Calculated properties

Hf3Ir (I-42m) | r2SCAN | root-mean-square Fermi velocity: 1.60 10⁵ m/s | plasma frequency along a: 1.56 eV | plasma frequency along b: 1.56 eV | plasma frequency along c: 2.18 eV
orthorhombic lanthanum monogermanide (Cmcm, no. 63) | r2SCAN | shear modulus: 41 GPa | Young's modulus: 102 GPa
orthorhombic lanthanum indium oxide | r²SCAN+rVV10 with independent particles and HSE06's gap, at 589 nm | birefringence at 589 nm, if that lies below the direct gap: 0.032 | refractive index at 589 nm, if that lies below the direct gap: 2.09
ε-FeSi (P213), temperature: 300 | Boltzmann equation in PBEsol | mean lattice thermal conductivity at 300 K by the Boltzmann equation in PBEsol: 23.44 W/(m K) | lattice thermal conductivity in its worst direction at 300 K by the Boltzmann equation in PBEsol: 23.44 W/(m K) | ratio of the best direction's lattice thermal conductivity to the worst's at 300 K by the Boltzmann equation in PBEsol: 1.00 | mean width of the phonons, as a share of their frequency, at 300 K by the Boltzmann equation in PBEsol: 0.45 % | share of the lattice thermal conductivity that is tunnelling between modes at 300 K by the Boltzmann equation in PBEsol: 0.58 %; vs expt.: thermal conductivity 10 W/(m K) (298 K)